Simulation summary

formula  case  functional  remark  result
a free-standing (111) film of 5 cation layers cut from non-polar orthorhombic (Pbcn) ZrO2  indexed on a 5.0 × 5.6 × 5.2 Å cell, with 2 × (O replaced by NH) on each face per 48 Å² cell  r2SCAN+rVV10  not checked against measurements; the Pbcn crystal isn't quite a minimum; it may have no barrier to the lower form; only metastable  cation layer 1–2 spacing change vs. bulk (layer 1 at surface, avg. of both sides) -0.7 %; cation layer 2–3 spacing change vs. bulk (layer 1 at surface, avg. of both sides) 1.1 %
amorphous gallium-zinc oxide (2:1 Ga:Zn)  Zn atom (neighbours O at 1.92, 2.07, 2.08 and 2.11 Å; nearest metal Zn at 2.86 Å; 4.23 Å from the defect) at an O vacancy holding one H (charge 0; as H on metal; the missing O was bonded to 2 Ga and 1 Zn; nearest metals Zn at 1.7 Å, Ga at 2.1 Å, Ga at 2.5 Å, Ga at 3.0 Å and Ga at 3.2 Å)  LAK on r2SCAN geometries  not checked against measurements; a learned potential made the glass; it may ionize in a larger cell; the isotropic part lacks core polarization; this form is never the stable one in HSE06  zinc-67 isotropic hyperfine constant 5.5 MHz; zinc-67 principal hyperfine parameter A of smallest magnitude 5.3 MHz; intermediate-magnitude ⁶⁷Zn A-tensor principal component 5.4 MHz; ⁶⁷Zn hyperfine coupling Azz (largest-magnitude principal value) 5.6 MHz
reaction HfCl4(g) + SiCl4(g) + 4 H2(g) → HfSi(s) + 8 HCl(g)  -  r2SCAN+rVV10//rev-vdW-DF2  this method missed its lab check, putting depositions too far uphill  electronic contribution to the reaction energy 7.23 eV; reaction Gibbs energy at 200 °C with all gaseous species at partial pressures of 1 bar 5.81 eV; reaction Gibbs energy at 300 °C with all gaseous species at partial pressures of 1 bar 5.50 eV; reaction Gibbs energy at 400 °C with all gaseous species at partial pressures of 1 bar 5.20 eV
pristine Ir(111) slab  loss peak (mostly the O-C stretch of CH3 bonded to O) in the infrared difference spectrum (after less before, reacting groups only, field normal to the surface, 20 cm-1 line width) of the step OMe* + H* → MeOH (earlier: MeOH dissociates at a bond to H), 1.0 nm² supercell  r2SCAN+rVV10  such values missed their lab check in r2SCAN+rVV10; the product may have lower forms  ω_harm 1038 cm^-1